Task: estimate the GGA-PBEsol result for a neutral Os vacancy in HfOsP in P31m (27-atom cell).
Answer: N(E) within ~0.4 eV of E$_{F}$ 0.424 states/eV per atom